Simulation summary

Compound & Symmetry & System & Theory & Remark & Result \\
\hline
+2 charged peroxide defect (self-trapped holes) in amorphous indium gallium zinc oxide (In:Ga:Zn = 3:1:1) & - & charge +2, as a peroxide ion, with O bonded to In at 2.20 Å, In at 2.34 Å, and O bonded to Ga at 1.87 Å, In at 2.35 Å & DFT-r2SCAN & a learned potential made the glass; the holes would rather be in the valence band & distance between the two bonded oxygen atoms 1.490 Å; highest harmonic LVM wavenumber of the defect in a rigid host 856 cm^-1; average partial charge of that oxygen from Bader analysis -0.71 e \\
a-InGaZnO$_{4}$ (low density, 5.53 g/cc) & - & O atom (bonded to 3 In and 1 Zn at 1.97 to 2.24 Å), defect-free, quenched sample 7 & LAK on r2SCAN geometries & such values missed their lab check; a learned potential made the glass & ¹⁷O NMR quadrupolar coupling parameter C_Q -2.01 MHz \\
SiH$_{2}$Cl$_{2}$ + H$_{2}$O$_{2}$ → SiH$_{2}$ClOOH + HCl (gas-phase protonolysis) & - & - & transition-state theory with Eckart tunneling on PBE0-D3(BJ)//ωB97X-D3(BJ) & the same calculation in ωB97M-V missed its lab check on rates; part of the path wasn't followed, so the barrier may be higher & log10(k$_{∞}$/cm³ molecule⁻¹ s⁻¹) at 100 °C -22.9; log10(k$_{∞}$/cm³ molecule⁻¹ s⁻¹) at 200 °C -21.1; log10(k$_{∞}$/cm³ molecule⁻¹ s⁻¹) at 300 °C -19.8; log10(k$_{∞}$/cm³ molecule⁻¹ s⁻¹) at 400 °C -18.9 \\
a-In–Ga–Zn–O with cation ratio In:Ga:Zn = 1:1:2 & - & O atom (bonded to 3 Zn at 1.88 to 1.91 Å), defect-free, quenched sample 2 & LAK on r2SCAN geometries & such values missed their lab check; a learned potential made the glass & ¹⁷O NMR quadrupolar coupling parameter C_Q 4.47 MHz \\
the aqueous cleavage of the In-P bond of In(OH)2(H2O)-PH2 (a cluster model of InP) by H2SO4 & - & 3 further explicit waters, etchant at 1 mol/L, its parts already together, a path on which the metal first binds the new group & ωB97M-V/C-PCM//B3LYP-D4 & this method missed its lab check; includes the metal's uptake of water; the metal may hold too few waters & G$_{rel}$ of the product complex (25 °C, reference: infinitely separated reactants) -90.5 kJ mol⁻¹ \\
layered hexagonal Al$_{0.67}$Sc$_{0.33}$N (layers constrained to be planar) doped with 18.8% Zn on the cation sublattice and charge-compensated by 6.25% vacancies on the N sublattice & - & stress-free, one quasi-random Al23Sc16Zn9N45 cell & DFT-r2SCAN & not checked against measurements & energy referenced to the wurtzite polymorph 32.4 meV per formula unit \\
rock-salt magnesium monoxide & - & H at the O position, charge +1, no free-carrier scattering, 1e20 defects/cm³, 300 K, relaxation-time approximation & HSE06 (partly with r2SCAN force constants) + T-matrix and Boltzmann transport & the same calculation in r2SCAN missed its lab check on dopants that give free carriers; the defect's scattering is probably a little low & vibrational frequency below which modes carry 50% of the phonon heat flux 6.1 THz; mean free path below which phonons carry 50% of the heat 40 nm \\
CH3F adsorbed on Si-terminated Mo3Si(110) & - & - & rev-vdW-DF2 & this method missed its lab check & E$_{ads}$ (negative if bound) -0.30 eV; E$_{form}$ (ref. CH$_{4}$(g), HF(g), H$_{2}$(g)) 0.81 eV \\
the reaction Rh(acac)(cod)* → Rh(acac)* + cod* on Rh(211) precovered with 11.2 H per nm² & - & 1.78 nm² cell, acac: acetylacetonate, cod: 1,5-cyclooctadiene & optB88-vdW//rev-vdW-DF2 & the same calculation in rev-vdW-DF2 missed its lab check on clean surfaces' barriers; a lower path may have been missed; only an estimate, as no saddle converged & activation energy (E$_{a}$) relative to the adsorbed reactant state 0.79 eV; transition-state energy referenced to the vapor-phase reactant -1.31 eV \\
the gas-phase dissociative ionization e⁻ + ClCN → CN + Cl⁺ + 2 e⁻ & - & parent molecule: cyanogen chloride & r2SCAN-D4//ωB97X-D3(BJ) & - & thermodynamic threshold (T = 0 K) 17.47 eV \\
gaseous GaCl2(OPh) & - & name: dichloro(phenoxo)gallium & ωB97X-D3(BJ) & - & energy of zero-point vibrations 2.678 eV \\
hydrogenated amorphous silicon-carbon alloy (a-SiC:H) with 42 at.% H (model composition Si$_{40}$C$_{44}$H$_{60}$) & - & one CH4 molecule, at one cell's lowest site, centred 2.35 Å from the nearest atom of the undisturbed glass, closest contact H to H 1.90 Å, at rest & r2SCAN+rVV10 & the glass is a bond-switching model & 13th highest harmonic normal-mode frequency of the gas species with the glass network fixed 170 cm^-1; 14th highest harmonic normal-mode frequency of the gas species with the glass network fixed 130 cm^-1 \\
gaseous Ru(Me-amd)(CO) & - & name: carbonyl(N,N'-dimethylacetamidinato)ruthenium & r2SCAN-D4//ωB97X-D3(BJ) & not checked against measurements & first vertical ionization energy 6.61 eV; adiabatic ionization potential 6.41 eV; vertical electron affinity 0.84 eV; adiabatic EA 1.12 eV; negative-ion vertical detachment energy 1.49 eV \\
bare Si(100), with buckled dimers (p(2×2)) versus amorphous Si3N4 with 4.3 NH2 and 4.3 NH per nm² & - & initial uptake of B2H6 with no inhibitor, precursor at 10 Pa & transition-state theory on optB88-vdW//r2SCAN+rVV10 (no better than guessing on published processes) & r2SCAN+rVV10 missed its lab check on sticking probabilities; first steps on ideal surfaces, not a film's selectivity; one patch of a glass that a learned potential made; the limits are for a further step that takes 1 s or no time; the slab has a lower form; this approach missed its lab check on selectivity; uptake on bare Si may be too low & lower limit of log₁₀[r$_{uptake}$(bare Si)/r$_{uptake}$(Si$_{3}$N$_{4}$)] at 400 °C -2.8; lower limit of log₁₀[r$_{uptake}$(bare Si)/r$_{uptake}$(Si$_{3}$N$_{4}$)] at 500 °C -4.1; lower limit of log₁₀[r$_{uptake}$(bare Si)/r$_{uptake}$(Si$_{3}$N$_{4}$)] at 600 °C -5.1; upper-bound log10 relative uptake rate on clean, unpassivated Si with respect to Si$_{3}$N$_{4}$ at 400 °C 8.2; upper-bound log10 relative uptake rate on clean, unpassivated Si with respect to Si$_{3}$N$_{4}$ at 500 °C 8.8; upper-bound log10 relative uptake rate on clean, unpassivated Si with respect to Si$_{3}$N$_{4}$ at 600 °C 9.3 \\
NiSi2 & - & (112) surface, fluorite structure, unreconstructed, terrace ending in a whole Si-Ni-Si layer, vicinal to (111), lowest-energy edge termination in PBEsol at midway chemical potentials, whose least coordinated atom is Si with 5 neighbours, stoichiometric & r2SCAN+rVV10 on rescaled PBEsol geometries & not checked against measurements & work function φ 4.96 eV \\
bare Cu(100) & - & full inhibitor layer of (dimethylamino)trimethylsilane (bound by SiMe3(NMe2) → SiC5H14N* + ½ H2), 1.01 nm² cell, 2.0 molecules per nm² & r2SCAN+rVV10 & the full layer is unfavourable at 200 °C and 100 Pa & mean C-Cu bond length to the surface 2.10 Å; mean N-Cu bond length to the surface 2.19 Å; Bader charge of the largest adsorbed moiety of a molecule, averaged over the molecules -0.41 e; inhibitor-induced change in the dipole moment of the cell, relative to the uninhibited surface, positive if its positive end points away from the surface 0.78 e Å \\
Y3Pd4 & R-3 & r2SCAN structure & r2SCAN + spin-orbit coupling + Boltzmann transport with a constant mean free path & the same calculation in r2SCAN missed its lab check; the mean Hall coefficient's sign depends on the scattering that is assumed & initial slope dρ_H/dB of the ordinary Hall resistivity for B ∥ a at 295 K (negative if electron-like) 0.218 ×10⁻¹⁰ m³/C; ordinary Hall coefficient R$_{0}$ in the low-field limit (T = 295 K, H ∥ c, negative for electrons) 1.74 ×10⁻¹⁰ m³/C; 295 K ordinary Hall coeff. (low field, avg. over directions, − for electrons, + for holes) 0.725 ×10⁻¹⁰ m³/C \\
Cl-terminated Ge(110) & - & reaction SiH2Cl2(g) + Cl* → H* + SiHCl3(g) (exchange with a surface group; the two bonds swap partners) at a surface Ge atom, 1.36 nm² cell & HSE06-D3(BJ)//r2SCAN+rVV10 & not checked against measurements; includes the strain of a crowded layer & E$_{a}$ from the adsorbed state 1.99 eV; energy of the transition state above the separated reactants 1.67 eV; reverse barrier from the adsorbed products 2.70 eV; maximum uphill energy along the full pathway through desorption, from any state to any later one 1.99 eV \\
bare (110) face of RuAl & - & O atom (bonded to C, and to Ru of the surface; one of 3 alike) of intact adsorbed tricarbonyl(2,3-dimethylbutadiene)ruthenium, coverage 1.00 per nm² & r2SCAN+rVV10 & at best metastable, as a reacted form is lower & O-C bond distance 1.24 Å; bond length between adsorbate O and surface Ru 2.22 Å; height z (z = 0 at the top heavy atom of the adsorbate-free surface) 2.2 Å \\
a-In–Ga–Zn–O with cation ratio In:Ga:Zn = 1:3:6 & - & O atom (neighbours Ga at 1.83 Å (which has 4 O), Zn at 1.97 Å (4 O), Zn at 2.10 Å (4 O), Zn at 2.25 Å (5 O); 2.92 Å from the defect) at an O vacancy (charge +1; the missing O was bonded to 1 Ga and 3 Zn; nearest metals Zn at 1.7 Å, Zn at 1.7 Å, Zn at 2.5 Å, Ga at 2.8 Å and Zn at 3.1 Å) & HSE06 on r2SCAN geometries & a learned potential made the glass; this form is never the stable one in HSE06 & s-projected atomic spin population (PAW sphere) 0.006 electrons; n$_{p}$↑ − n$_{p}$↓ within the atomic PAW sphere 0.032 electrons \\
gas-phase reaction Ru(C2H5)Cp(CO) + Si(OH)3(Si(OH)3) → Ru(Si(OH)3)2(C2H5)Cp(CO) & - & second reactant: a molecular model of an oxygen vacancy, which is an Si-Si bond; surface modeled: silica & ωB97X-D3(BJ) & - & Hirshfeld stockholder charge of the first reactant's ruthenium atom 0.29 e; reacting Si–Si bond distance in reactant 2 2.32 Å; Mayer bond order (MBO) of the second reactant's reacting Si–Si bond 0.88; reaction-site Si charge in the second reactant from Hirshfeld population analysis 0.42 e \\
hydroxylated (101) face of α-cristobalite (SiO$_{2}$) bearing 4.9 Q³ silanols per nm² & - & etch step (*O)3Si(CH3) + HF(g) → (*O)2SiF(CH3) + *OH (HF breaking the Si-O back bond), 1.63 nm² cell & r2SCAN+rVV10 & this method missed its lab check on barriers & E$_{a}$ (from the adsorbed state) 1.57 eV; ΔE$_{TS}$ vs. isolated reactants 0.93 eV; reverse activation energy 0.50 eV \\
GaAl7N8 & Cm & interstitial Ti, an ordered alloy & DD-RSH-CAM & a lower state may be missing; this method missed its lab check & max. stable charge state q 4 e; lowest thermodynamically stable charge state -2 e \\
orthorhombic Al$_{3}$Ni & Pnma & single Al self-diffusion hop by the vacancy mechanism, 2.78 Å jump with fractional vector 0.16, 0.19, 0.45, from the 4c Al site to the 8d Al site & PBEsol + a wind-force scattering model & the same calculation in r2SCAN missed its lab check; its sign is often wrong in transition metals & K (= Z*$_{w}$·ρ, j ∥ jump direction, negative along the electron flow) -130 μΩ cm \\
pair of neutral Co and Rh atoms in vacuum & - & lowest electronic state found, spin-unrestricted & scalar-relativistic r2SCAN & - & spin-squared expectation value ⟨S²⟩ at 0.3 Å 2.00; spin-squared expectation value ⟨S²⟩ at 0.35 Å 2.01; spin-squared expectation value ⟨S²⟩ at 0.4 Å 2.01; spin-squared expectation value ⟨S²⟩ at 0.45 Å 2.01; spin-squared expectation value ⟨S²⟩ at 0.5 Å 2.01; spin-squared expectation value ⟨S²⟩ at 0.6 Å 2.05 \\
second transition state for cleavage of the Si–O bond in the SiO$_{2}$ cluster model Si(OH)$_{2}$F-OSiH$_{3}$ by H$_{2}$F$_{3}$⁻ in water & - & 3 further explicit waters, etchant at 1 mol/L, associative path; at this point: Si-O breaks and 2 H transfers & B3LYP-D4/C-PCM & - & silicon–oxygen separation along the bond to the leaving group 2.214 Å; imaginary frequency (absolute value) 152 cm^-1 \\
gas-phase dissociative ionization e⁻ + AlH2(hmds) → AlH2 + hmds⁺ (rearranged) + 2 e⁻ & - & hmds: bis(trimethylsilyl)amido & PBE0-D3(BJ)//ωB97X-D3(BJ) & not checked against measurements & thermodynamic threshold (T = 0 K) 10.19 eV \\
gas-phase dissociation GeH2(OMe)2 → GeH(OMe)2 + H & - & - & PBE0-D3(BJ)//ωB97X-D3(BJ) & not checked against measurements & dissociation energy at 0 K 3.35 eV \\
transfer of the (CH$_{3}$)$_{3}$CN ligand from adsorbed W((CH$_{3}$)$_{3}$CN) to the W(110) surface, giving W* and (CH$_{3}$)$_{3}$CN* & - & - & harmonic transition-state theory on optB88-vdW//rev-vdW-DF2 & the same calculation in rev-vdW-DF2 missed its lab check on barriers; the saddle has no imaginary mode on a rigid slab; the path may not begin at the reactant's pose & log10 of the reverse rate constant in s⁻¹ at 300 °C, per site at unit coverages 3.5 \\
the intermediate in the aqueous cleavage of the Si-O bond of SiH3-OH by F⁻ & - & 3 further explicit waters, etchant at 1 mol/L, associative path; at this point: adduct & B3LYP-D4/C-PCM & - & silicon–oxygen separation along the bond to the leaving group 1.852 Å; length of the new Si-F bond 1.780 Å; bond angle between the newly attached and departing groups 177 ° \\
reaction N(CH3)2* → CH3NCH2* + H* on Si-terminated tetragonal MoSi2(112) precovered with 1.6 N(CH3)2 per nm² & - & 1.24 nm² cell & harmonic transition-state theory on r2SCAN+rVV10//rev-vdW-DF2 & the same calculation in rev-vdW-DF2 missed its lab check on clean surfaces' barriers & log10(k$_{1}$/s⁻¹), forward step, T = 200 °C 0.8; log10(k$_{1}$/s⁻¹), forward step, T = 300 °C 2.9; log10(k$_{1}$/s⁻¹), forward step, T = 400 °C 4.3; log10 of the reverse rate constant in s⁻¹ at 300 °C, per site at unit coverages 5.7 \\
Fe3C-type Pd$_{3}$Si & - & - & optB88-vdW//rev-vdW-DF2 & counts from a falsely ferromagnetic state of an element & formation enthalpy at 298 K including harmonic vibrational contributions -0.546 eV atom⁻¹ \\